PET-OMat-S (machine-learned potential) gives cubic FeRu$_{7}$ (space group Fm$\bar{3}$m) a lowest Γ-point phonon frequency excluding acoustic modes (imaginary reported as negative) of 86.89 cm⁻¹.

GGA-PBEsol gives cubic TiPdNiGa (space group F$\bar{4}$3m) a lowest Γ-point phonon frequency excluding acoustic modes (imaginary reported as negative) of 89.38 cm⁻¹.

PET-OMat-S (machine-learned potential) predicts that monoclinic Ti$_{2}$CoAl$_{5}$ (space group C2/m) has a lowest Γ-point phonon frequency excluding acoustic modes (imaginary reported as negative) of -55.63 cm⁻¹.

SevenNet-l3i5 (machine-learned potential) predicts that MgLaAu2Zn2 (space group C2/m) has a lowest Γ-point phonon frequency excluding acoustic modes (imaginary reported as negative) of 40.33 cm⁻¹.

GGA-PBEsol predicts that WNbPt2 (space group Cmmm) has a lowest Γ-point phonon frequency excluding acoustic modes (imaginary reported as negative) of 80.57 cm⁻¹.

MACE-MPA-0 (machine-learned potential) predicts that tetragonal Mn$_{3}$FeNi$_{2}$ (space group P4/mmm) has a lowest Γ-point phonon frequency excluding acoustic modes (imaginary reported as negative) of 132.2 cm⁻¹.

GGA-PBEsol predicts that cubic NbIr$_{4}$Al (space group F$\bar{4}$3m) has a lowest Γ-point phonon frequency excluding acoustic modes (imaginary reported as negative) of -123.0 cm⁻¹.

SevenNet-0 (machine-learned potential) predicts that an isolated sheet of VS$_{2}$ (vanadium disulfide) (in the TaS$_{2}$ lattice) has a lowest Γ-point phonon frequency excluding acoustic modes (imaginary reported as negative) of 60.14 cm⁻¹.

MACE-MPA-0 (machine-learned potential) predicts that tetragonal V$_{7}$Rh (space group I4/mmm) has a lowest Γ-point phonon frequency excluding acoustic modes (imaginary reported as negative) of 137.5 cm⁻¹.

PET-OMat-S (machine-learned potential) gives orthorhombic Fe$_{4}$Co$_{3}$PtB$_{4}$ (space group Amm2) a lowest Γ-point phonon frequency excluding acoustic modes (imaginary reported as negative) of 103.3 cm⁻¹.

PET-OMat-S (machine-learned potential) gives trigonal CrTiSiC$_{3}$ (space group P3m1) a lowest Γ-point phonon frequency excluding acoustic modes (imaginary reported as negative) of 107.0 cm⁻¹.

PET-OMat-S (machine-learned potential) gives triclinic Mg$_{2}$MnN$_{3}$ (space group P$\bar{1}$) a lowest Γ-point phonon frequency excluding acoustic modes (imaginary reported as negative) of 136.5 cm⁻¹.

r²SCAN gives tetragonal YPdSn$_{2}$ (space group P4/nmm) a lowest Γ-point phonon frequency excluding acoustic modes (imaginary reported as negative) of 48.48 cm⁻¹.

PET-MAD-S 1.6 (machine-learned potential) gives tetragonal Rb$_{2}$SnH$_{5}$F (space group I4mm) a lowest Γ-point phonon frequency excluding acoustic modes (imaginary reported as negative) of 74.76 cm⁻¹.

SevenNet-0 (machine-learned potential) predicts that U2Fe3Al (space group P63/mmc) (remark: doubtful: it relaxed to a cell whose proportions differ from the given one's by over 8%) has a lowest Γ-point phonon frequency excluding acoustic modes (imaginary reported as negative) of 49.85 cm⁻¹.

GGA-PBEsol gives tetragonal W$_{3}$Ru$_{2}$Ni (space group P4/mmm) a lowest Γ-point phonon frequency excluding acoustic modes (imaginary reported as negative) of 82.16 cm⁻¹.

HSE06 gives orthorhombic Ru$_{3}$PtAl$_{4}$ (space group Pmmm) a lowest Γ-point phonon frequency excluding acoustic modes (imaginary reported as negative) of 98.25 cm⁻¹.

r2SCAN+D3(BJ) gives CdI2-type tin diselenide a lowest Γ-point phonon frequency excluding acoustic modes (imaginary reported as negative) of 123.0 cm⁻¹.

PET-MAD-S 1.6 (machine-learned potential) predicts that orthorhombic Na$_{2}$SiS$_{3}$ (space group Cmc2$_{1}$) has a lowest Γ-point phonon frequency excluding acoustic modes (imaginary reported as negative) of 72.25 cm⁻¹.

PET-OMat-S (machine-learned potential) gives cubic MnCr$_{4}$Al (space group F$\bar{4}$3m) a lowest Γ-point phonon frequency excluding acoustic modes (imaginary reported as negative) of 188.9 cm⁻¹.

PET-OMat-S (machine-learned potential) predicts that monoclinic AuSnAs (space group C2) has a lowest Γ-point phonon frequency excluding acoustic modes (imaginary reported as negative) of 50.21 cm⁻¹.

MEAM (force field) gives tetragonal Mn$_{14}$CrCo (space group P4/mmm) a lowest Γ-point phonon frequency excluding acoustic modes (imaginary reported as negative) of 78.04 cm⁻¹.

PET-OMat-S (machine-learned potential) predicts that trigonal In$_{3}$AlN$_{3}$Sb (space group P3m1) has a lowest Γ-point phonon frequency excluding acoustic modes (imaginary reported as negative) of 31.91 cm⁻¹.

SevenNet-l3i5+D3(BJ) (machine-learned potential) gives C46H26Br6N8O12 (space group P-1) a lowest Γ-point phonon frequency excluding acoustic modes (imaginary reported as negative) of 11.84 cm⁻¹.